LaHfAgN [Cmcm] was studied in AM05 (remark: doubtful: it includes the strain energy of another functional's geometry), where its ΔE_f equals -1.0 eV/atom.
Within DFT (r2SCAN), Zr2PdMn3Al2 [P3m1] is found to have a ΔE_f of -0.3 eV/atom.